Calculated properties

Compound; Symmetry; System; Method; Remark; Result
zinc-blende indium phosphide; -; O incorporated on the P sublattice next to Be incorporated on the In sublattice, charge +2, Cs symmetry, local vibrational mode: the 2nd highest of 8 found about its light atoms; DFT-r2SCAN; -; "harmonic wavenumber 796 cm-1; harmonic wavenumber (64-site cell, one k-point) 795 cm-1; harmonic wavenumber (¹⁸O in place of ¹⁶O at the defect's O) 783 cm-1"
3C-gallium phosphide; -; H in an interstitial position next to Si incorporated on the Ga sublattice, charge +1, spin 1/2, about C3v symmetry, nucleus: Ga with 4 P at 2.34 to 2.37 Å, 6.49 Å from the atom with the most spin, mean of 3 alike; r²SCAN on HSE06 geometries; "this charge is never the stable one; the isotropic part lacks core polarization; in a test radical the isotropic part was over 25% off the all-electron value"; "isotropic ⁶⁹Ga hyperfine coupling a 52.2 MHz; axial ⁶⁹Ga hyperfine coupling b (A∥ = a + 2b) 3.28 MHz"
Si2H6(ads) → 2 SiH3(ads) on TaSi2(10-12) (Si-terminated) with a preadsorbed Cl coverage of 9.2 nm⁻²; -; cell cross-section 1.53 nm^2; harmonic transition-state theory on optB88-vdW//rev-vdW-DF2; "the same calculation in rev-vdW-DF2 missed its lab check on clean surfaces' barriers; the layer has a lower arrangement that the search missed; the surface itself rearranges; counts from the reactant's rearranged layer; the top may be too high, as its layer is in a higher form than the reactant's; may include a further rebuilding of the surface; the layer is metastable; only an estimate, as no saddle converged"; log10 of the reaction probability per collision from the gas (300 °C, if the layer doesn't block it) -28.4
gaseous TaCl5(thf); -; name: pentachloro(tetrahydrofuran)tantalum; binary-encounter-Bethe (BEB) theory on G0W0 levels//ωB97X-D3(BJ); not checked against measurements; "total electron-impact ionization cross section at 100 eV 33.0 Å²; total electron-impact ionization cross section at 200 eV 25.8 Å²; total electron-impact ionization cross section at 500 eV 15.0 Å²; total electron-impact ionization cross section at 1000 eV 9.02 Å²"
W; Im-3m; interstitial He at the ⟨100⟩ edge dislocation, Burgers vector ⟨100⟩, line along ⟨011⟩, glide plane (011), one defect per 8.9 Å of line; RPBE on PBEsol geometries; the same calculation in r2SCAN missed its lab check; binding energy to the dislocation (positive if they attract) 3.88 eV
h-BN; P63/mmc; N on B's site next to interstitial H, at the measured lattice, charge 0, spin 1/2, about Cs symmetry, nucleus: B with 3 N at 1.42 to 1.46 Å, 2.92 Å from the atom with the most spin, mean of 2 alike; DFT-HSE06; -; "quadrupole coupling eQVzz/h of ¹¹B 3.75 MHz; field-gradient asymmetry η 0.07; net spin on the atom (in its Voronoi cell) 0.005 electrons; net p spin on the atom (in its PAW sphere) 0.003 electrons"
Ge(111), with one H on each top Ge atom; -; etch step (*Ge)SiF3 + H2O(g) → *GeH + SiF3(OH)(g) (H2O breaking the last Si-Ge back bond), 1.25 nm² cell; rev-vdW-DF2//r²SCAN+rVV10; r2SCAN+rVV10 missed its lab check on barriers; "activation barrier (from the adsorbed state) 1.28 eV; transition-state energy (relative to the separated reactants) 1.11 eV; reverse barrier (from the adsorbed products) 1.94 eV; overall barrier (largest rise from any state to a later one, desorption included) 1.28 eV"
amorphous Ga2O3; -; "O atom (bonded to 3 Ga; 2.84 Å from the defect) at an O vacancy holding one H (charge +1; as H on metal; the missing O was bonded to 3 Ga; nearest metals Ga at 1.9 Å, Ga at 2.1 Å, Ga at 2.1 Å, Ga at 3.0 Å and Ga at 3.2 Å)"; DFT-r2SCAN; "not checked against measurements; a learned potential made the glass; without the cell's charged background, about 0.2 eV higher per unit of positive charge; with the core hole its sign may differ"; "initial-state O 1s binding-energy shift (relative to its element's mean in the defect-free film) 0.22 eV; initial-state O 1s binding-energy shift (relative to the same atom without the defect) 0.33 eV"
chlorine substituting for oxygen in amorphous indium gallium zinc oxide (In:Ga:Zn = 4:1:1); -; O site, original bond lengths Ga–O 2.00 Å, Zn–O 2.07 Å, In–O 2.27 and 2.30 Å, EF at the CBM, referenced to ½Cl2 and ½O2; DFT-HSE06; "a learned potential made the glass; not checked against measurements; one site in one model"; formation energy (charge +1) 0.96 eV
hydroxylated wurtzite ZnO(10-10) with 3.0 terminal OH, 3.0 bridging OH and 3.0 H2O per nm²; -; reaction O-H* + MgCp2 → O-Mg(C5H5)* + CpH (first ligand exchange), periodic surface cell, 1.34 nm²; r²SCAN+rVV10; other bonds change too; "H-C distance at the transition state (a bond that the reaction forms) 1.43 Å; Mg-O distance at the transition state (a bond that the reaction forms) 1.96 Å; O-H distance at the transition state (a bond that the reaction breaks) 1.23 Å; Mg-C distance at the transition state (a bond that the reaction breaks, shortest of 5) 2.45 Å; Mg-C distance at the transition state (a bond that the reaction breaks, longest of 5) 3.51 Å; lower bound on the transition state's imaginary frequency 1030 cm-1"
a shorted capacitor of wurtzite Al0.67Sc0.33N (0001) on Pt(111) and under W(110); -; 8 cation planes thick, ordered alloy with zigzag chains of the rarer cation, fcc Pt and bcc W strained to fit the film, abrupt single-domain model, at the bottom electrode; PBEsol with a finer k-mesh on r²SCAN+rVV10 geometries; "the same calculation in r2SCAN+rVV10 missed its lab check; an electrode reconstructed; includes any change in the interface's bonding"; change in the electron barrier on polarization switching (pointing away from the electrode minus toward it) -0.38 eV
amorphous Ga-Zn-O with Ga:Zn = 2:1; -; "O atom (bonded to 2 Ga and 1 Zn; 2.69 Å from the defect) at an O vacancy holding two H (charge 0; as two H on metals; the missing O was bonded to 2 Ga and 2 Zn; nearest metals Ga at 2.2 Å, Ga at 2.4 Å, Zn at 2.5 Å, Zn at 2.6 Å and Ga at 3.6 Å)"; DFT-r2SCAN; "not checked against measurements; a learned potential made the glass; with the core hole its sign may differ"; "initial-state O 1s binding-energy shift (relative to its element's mean in the defect-free film) 0.57 eV; initial-state O 1s binding-energy shift (relative to the same atom without the defect) 0.32 eV"
the aqueous oxidation of the Si-Ge bond of Si(GeH3)(OH)F-GeH3 (a cluster model of SiGe) by peracetic acid; -; 3 further explicit waters, etchant at 1 mol/L, multistep oxidation; PBE0-D3(BJ)/SMD//B3LYP-D4; "this method missed its lab check; ωB97M-V's barriers for Ge and SiGe are far above those from measured etch rates"; "Gibbs energy barrier at 25 °C (largest rise from the reactants or any minimum reached first) 54.5 kJ/mol; log10 of the Eyring rate per bond in s⁻¹ (25 °C, 1 mol/L of etchant) 3.2"
the reaction cyclo[CH(SiI)CHCHCHCH]* → cyclo[CH(Si)CHCHCHCH]* + I* on Si/Ti-terminated Ti5Si3(0001); -; -; optB88-vdW//rev-vdW-DF2; "the same calculation in rev-vdW-DF2 missed its lab check; the program warned about an electronic state; no saddle, as the path falls straight to the products; the top lies below the separated reactants or products"; energy of the proposed path's top above the adsorbed reactant -0.17 eV
ordered Ga0.5Al0.5Sb; P-4m2; B in an interstitial position, ordered compound, μi set to the pure elements; DFT-HSE06; "a lower state may be missing; the guest may have taken a host atom's site; not checked against measurements"; "formation energy with Fermi level in mid gap 3.62 eV; most stable charge with Fermi level in mid gap 1 e; formation energy with Fermi level at valence band top (charge +1) 3.07 eV"
a 5-atom Pt cluster on bare rutile TiO2(110); -; lowest form found, unreacted with the surface; r²SCAN+rVV10; "this method missed its lab check; depends on the slab's thickness"; "binding energy per atom against isolated adatoms (positive if bound) 1.71 eV; energy to detach one atom as an isolated adatom 2.31 eV; energy per atom relative to the bulk metal 1.83 eV; binding energy per atom against free atoms (positive if bound) 4.28 eV; energy to split into adsorbed clusters of 3 and 2 atoms 2.84 eV"
F at an interstitial site in amorphous In-Ga oxide (In:Ga = 2:1 at. ratio); -; mean over 4 sites with 1 In + 1 Ga around the defect's anion; DFT-HSE06; "a learned potential made the glass; not checked against measurements; a lower hop is often missed; one hop doesn't show how mobile it is"; lowest single-hop barrier (charge -1, F moves to another place) 0.39 eV
the reaction CH3CHC* → CH2CHC* + H* on Al/Cu-terminated θ-CuAl2(101); -; -; harmonic transition-state theory on r²SCAN+rVV10//rev-vdW-DF2; the same calculation in rev-vdW-DF2 missed its lab check on barriers; "log10 of the forward rate constant in s⁻¹ (200 °C) -1.0; log10 of the forward rate constant in s⁻¹ (300 °C) 1.3; log10 of the forward rate constant in s⁻¹ (400 °C) 3.0; log10 of the backward rate constant in s⁻¹ (300 °C, per site at unit coverages) 1.6"
amorphous In-Ga-O with In:Ga = 1:5; -; "Ga atom (bonded to 4 O; 3.44 Å from the defect) (the higher in coupling of 2 such) at an O vacancy with one H 2.2 Å away (charge -1; as H on metal; the missing O was bonded to 3 Ga; the metals nearest to the vacant site are Ga at 1.5 Å, Ga at 1.6 Å, Ga at 2.2 Å, In at 3.2 Å and Ga at 3.4 Å)"; DFT-r2SCAN; "such values missed their lab check; a learned potential made the glass; metals trap two of the electrons, and in HSE06 such forms are almost never as stable as charge +1"; "quadrupole coupling C_Q of ⁷¹Ga 11.1 MHz; field-gradient asymmetry η 0.81"
first activated complex in the rupture of the Si-Ge bond of the SiGe model cluster Si(GeH3)(SiH3)(OH)-GeH3 by H2O in aqueous medium; -; "3 further explicit waters, in pure water, direct path with no adduct; at this point: Si-O forms, Si-Ge breaks and 2 H transfers"; B3LYP-D4/C-PCM; -; "Si-Ge distance (bond to the leaving group) 2.880 Å; magnitude of the imaginary frequency 150 cm-1; Si-O distance (forming bond) 1.774 Å; angle between the forming bond and the bond to the leaving group 175 degrees"
the first intermediate in the aqueous cleavage of the Si-N bond of SiF3-N(SiH3)2 (a cluster model of silicon nitride) by acid hydrolysis with H3O⁺; -; "2 further explicit waters, etchant at 1 mol/L, associative path; at this point: adduct"; B3LYP-D4/C-PCM; -; "Si-N distance (bond to the leaving group) 1.708 Å; Si-O distance (new bond) 1.961 Å; angle between the new bond and the bond to the leaving group 89 degrees"
hexagonal gallium nitride; -; vacancy on the Ga sublattice next to Zn incorporated on the Ga sublattice, total magnetization (μB): 0 for q = 0, 1 for q = -1, metastable minimum for q = -1; HISS + one-dimensional multiphonon theory with HSE06 coupling; "the same atoms are lower as another defect; such values missed their lab check badly, and real capture can be far faster"; direct multiphonon capture cross-section at 300 K (electron capture at charge 0) 4.9e-16 cm²
AlAs; F-43m; recoiling As atom, bonded to 4 Al, 144-atom cell at 0 K, kicked about 3° off [-1-1-1], 3° from pointing at a bonded neighbour, on a line that passes 0.1 Å from the Al atom 2.5 Å ahead, one trajectory after a recoil of 11.9 eV; PBEsol on r²SCAN geometries; not checked against measurements; potential energy over the perfect crystal's (at the trajectory's highest frame) 8.02 eV
freestanding (211)-oriented antipolar Pbca HfO2 thin film with a thickness of 5 cation layers; -; orientation given for a 10.0 × 5.2 × 5.0 Å bulk cell, each surface carrying 3 adsorbed HF per 89 Å²; r²SCAN+rVV10; "not checked against measurements; sensitive to the arrangement of H"; "magnitude of the difference between its faces' vacuum levels 0.00 eV; change in ionisation energy from the bare film (from the bulk band edge, mean of both faces) 0.44 eV"
dissociation of adsorbed SiH4 into SiH3* and H* on the Co/Si-terminated (100) surface of CoSi at an EtCp precoverage of 1.9 nm⁻²; -; cell cross-section 1.56 nm^2; rev-vdW-DF2; "the saddle has no imaginary mode on a rigid slab; the saddle is mainly another motion than the bond's breaking"; "Si-H distance in the transition state (breaking bond) 1.98 Å; net Bader charge on the adsorbate in the transition state -0.15 e; zero-point correction to the forward barrier -0.05 eV"
bare (10-10) surface of AlN; -; ordered monolayer of the phosphonic acid C7H9O3P (R-PO(OH)2 → RPO3H* + H*, R = benzyl, H* on a surface anion); BEEF-vdW on rev-vdW-DF2 geometries; "not checked against measurements; a small difference, which magnifies errors; at one density or more, protons moved, so the layer isn't quite the equation's product"; reaction energy per added molecule (on going from 2.59 to 3.24 per nm², negative if favourable) -6.7 eV
interfacial As dangling bond backed by three Ga, with F added, in HfO2/GaAs(110); -; d = 1.1 Å from interface 2 into GaAs, lower GaAs(110)/HfO2 interface; HISS; "one site in one model; shallow levels aren't counted; a lower structure may be missing; the passivant doesn't stay bonded at the defect; the defect moves or rebonds away from this site; its depth differs with its charge"; "stable charge with the Fermi level at the VBM of GaAs -1 e; stable charge with the Fermi level at the CBM of GaAs -2 e"
a single Cl adatom on bare CoSi2(111), ending in a Si-Co-Si trilayer; -; -; transition-state theory on RPBE with r²SCAN+rVV10's prefactor; the same calculation in r2SCAN+rVV10 missed its lab check on barriers; "rate per path of hopping in the easiest direction (25 °C) 5.6e+09 s⁻¹; rate per path of hopping in the easiest direction (100 °C) 2.3e+10 s⁻¹; rate per path of hopping in the easiest direction (250 °C) 1.1e+11 s⁻¹; rate per path of hopping in the easiest direction (400 °C) 2.7e+11 s⁻¹"
a-InGaZnO (In:Ga:Zn = 2:1:3); -; "O atom (bonded to 4 Zn; 3.70 Å from the defect) at interstitial H (charge -1; as a hydroxyl; nearest metals Zn at 2.3 Å, Zn at 2.4 Å, Zn at 2.5 Å, Zn at 2.6 Å and In at 2.8 Å)"; DFT-r2SCAN; "not checked against measurements; a learned potential made the glass; metals trap two of the electrons, and in HSE06 such forms are almost never as stable as charge +1; includes a lasting rearrangement of the glass; without the cell's charged background, about 0.2 eV higher per unit of positive charge; with the core hole its sign may differ"; "initial-state O 1s binding-energy shift (relative to its element's mean in the defect-free film) -0.09 eV; initial-state O 1s binding-energy shift (relative to the same atom without the defect) -0.13 eV"
bilayer of α-In2Se3-type In2S3 (fourfold side down) on α-In2Se3-type In2S3 (fourfold side up) sliding from AcBbA BcCaB to AcBbA CaAbC stacking; -; out-of-plane pressure of 8 GPa, stacking labeled bottom to top, anions in uppercase; r²SCAN+rVV10; "not checked against measurements; a layer's own planes slip at some shifts, so it may keep its form only by symmetry"; "lattice constant (fixed at the lone layer's) 3.868 Å; change in the electrostatic potential step (vacuum above minus below) -118.3 mV; switchable 2D polarization (half the magnitude of the change in the vertical dipole per area) 0.524 pC/m"
a-InGaZnO (In:Ga:Zn = 1:3:6); -; "Zn atom (with a share of the trapped electrons; neighbours O at 1.92, 1.92 and 2.33 Å; nearest metal Zn at 2.45 Å; 4.58 Å from the defect) at interstitial H (charge -1; as a hydroxyl; nearest metals Zn at 2.4 Å, Ga at 2.4 Å, Zn at 2.5 Å, Zn at 2.6 Å and Ga at 2.6 Å)"; DFT-r2SCAN; "such values missed their lab check; a learned potential made the glass; metals trap two of the electrons, and in HSE06 such forms are almost never as stable as charge +1; includes a lasting rearrangement of the glass"; "quadrupole coupling C_Q of ⁶⁷Zn 33.0 MHz; field-gradient asymmetry η 0.53"
amorphous In-Zn-O with In:Zn = 1:3; -; "O atom (bonded to 2 In and 2 Zn; 2.81 Å from the defect) at an O vacancy holding two H (charge 0; as two H on metals; the missing O was bonded to 3 In and 1 Zn; nearest metals In at 1.7 Å, Zn at 2.3 Å, In at 2.4 Å, In at 2.7 Å and In at 3.6 Å)"; HSE06 on r²SCAN geometries; "such values missed their lab check; a learned potential made the glass"; quadrupole coupling C_Q of ¹⁷O -2.40 MHz